When a vacant Ge site in HgCuAgGeS4 (space group I-4) (in the growth limit that most favours this defect) is calculated with r2SCAN with HSE06 band edges (remark: further charges may be stable), the formation energy with Fermi level at valence band top (charge +2) is 2.16 eV, the formation energy with Fermi level at valence band top (charge +1) is 2.68 eV, the formation energy with Fermi level at valence band top (charge 0) is 3.08 eV, the formation energy with Fermi level at valence band top (charge -1) is 4.20 eV, the formation energy with Fermi level at valence band top (charge -2) is 4.83 eV and the formation energy with Fermi level at valence band top (charge -3) is 6.17 eV.
When interstitial Ca in barium calcium carbonate (BaCa(CO3)2) (space group P21/m) is calculated with HSE06 (remark: further charges may be stable), the transition level above valence band (+2/+1) is 3.72 eV, the transition level below conduction band (+2/+1) is 3.01 eV, the transition level above valence band (+1/0) is 4.22 eV and the transition level below conduction band (+1/0) is 2.50 eV.
We ran r2SCAN on a pair made of Hf-site Si and interstitial O in hafnium dioxide (HfO2) (space group Pca21) (remark: some electrons of Si_Hf–O_i(-4) may be the host's own) and found that its metastable transition level above valence band (-3/-4) is 4.40 eV.
When the (100) surface of SiSe2 (space group P21/c) (ending in Se over Se and Si, from the bulk band edges) is calculated with r2SCAN+rVV10, the electron affinity is 3.56 eV.
When the (10-11) surface of DyAl3 (space group R-3m) (ending in DyAl over Dy and, on the other side, ending in Dy over Al) is calculated with r2SCAN, the mean surface energy is 1.33 J/m² and the mean tensile surface stress averaged over directions is 1.0 N/m.
We ran r2SCAN+rVV10 with HSE06 band edges on a vacant Mg site in CdMgSe2 (space group P3m1) and found that its unpaired electrons (charge +2) is 0.00, its unpaired electrons (charge -1) is 1 and its unpaired electrons (charge -2) is 0.00.
When TiPaCl6 (space group C2/m) is calculated with r2SCAN+U+rVV10, the calculated band gap is 1.12 eV.
When ScSr2SbO6(001) surface (space group P21/c) (terminated by Sr2O2 over 2 O, from the bulk band edges) is calculated with HSE06, the electron affinity is -0.55 eV.
We ran r2SCAN with HSE06 band edges on P-site C in LaSi2P6 (space group Cmc21) (at (0, 0.16, 0.72) on Wyckoff site 4a, growth optimized to form this defect) and found that its formation energy with Fermi level at valence band top (charge +1) is 2.18 eV, its formation energy with Fermi level at valence band top (charge 0) is 2.03 eV and its formation energy with Fermi level at valence band top (charge -1) is 2.46 eV.
We ran r2SCAN+rVV10 on a random solid solution of V0.476Ti0.524Te2 (space group P-3m1) and found that its mean nearest neighbour distances (V–Te) is 2.74 Å and its mean nearest neighbour distances (Ti–Te) is 2.75 Å.
When a vacant Si site in GeSi2As3 (space group C2/m) (4i, frac. coords. 0.26 0 0.71, growth conditions minimizing the defect's E_form) is calculated with r2SCAN+rVV10 with HSE06 band edges (remark: further charges may be stable), the formation energy with Fermi level at valence band top (charge +1) is 2.50 eV, the formation energy with Fermi level at valence band top (charge 0) is 1.94 eV, the formation energy with Fermi level at valence band top (charge -1) is 2.47 eV and the formation energy with Fermi level at valence band top (charge -2) is 3.30 eV.
We ran DD-RSH-CAM on interstitial H in Tm2Ti2O7 (space group Fd-3m) (remark: further charges may be stable; 4f levels left out) and found that its transition level above valence band (+1/-1) is 4.29 eV and its transition level below conduction band (+1/-1) is 1.16 eV.